{"formula": "low-density a-InGaZnO4 model with ρ = 4.75 g·cm⁻³", "case": "In atom (bonded to 5 O at 2.04 to 2.20 Å), defect-free, quenched sample 6", "xc": "LAK on r2SCAN geometries", "remark": "such values missed their lab check, which had only other elements; a learned potential made the glass", "C_Q (e²qQ/h) of ¹¹⁵In [MHz]": -150}